First-principles data

We ran PBEsol on the point defect Ta_Pu in B2OsPu [No. 62] (1 out of 8) and found that its substitution energy is 0.64 eV.